Calculated properties

Task: estimate the r2SCAN result for Ti incorporated on the Nb sublattice (next to 2 As and 4 P) in NbTaAsP [P1] (1 of 12 replaced).
Answer: calculated energy separation between the highest filled and lowest empty states 0.000 eV

Task: estimate the SCAN result for Sn incorporated on the Sb sublattice in SbAlTe3 [P-1] (1 of 6 replaced).
Answer: calculated energy separation between the highest filled and lowest empty states 0.000 eV

Task: estimate the r2SCAN+D3(BJ)-ATM result for Br incorporated on the Te sublattice (next to 4 Te and 2 Zr) in ZrTe5 [Cmcm] (1 of 30 replaced).
Answer: calculated energy separation between the highest filled and lowest empty states 0.000 eV

Task: estimate the PBEsol result for Bi incorporated on the Se sublattice in Zn3S2Se [P-4m2] (1 of 8 replaced).
Answer: calculated energy separation between the highest filled and lowest empty states 0.000 eV

Task: estimate the r2SCANh result for CrIn2TeO8 [Cmmm].
Answer: calculated energy separation between the highest filled and lowest empty states 1.429 eV and highest spin magnetic moment among all atomic sites 1.859 μ_B

Q: What does HSE06 give for Sn3Ge2Si2 [P1]?
A: The calculated energy separation between the highest filled and lowest empty states is 0.120 eV.

Q: What does r2SCANh give for As incorporated on the S sublattice (site 2 of 2) in Zn2Cd2S3Se [Fmm2] (1 of 12 replaced)?
A: The calculated energy separation between the highest filled and lowest empty states is 0.923 eV, the net magnetic moment of the simulation cell (spin only) is 1 μ_B and the highest spin magnetic moment among all atomic sites is 0.343 μ_B.

Task: estimate the r2SCAN+rVV10 result for a neutral vanadium-on-Li antisite defect in V2MnBaLi2O8 [P-3] (supercell of 42 atoms).
Answer: calculated energy separation between the highest filled and lowest empty states 0.410 eV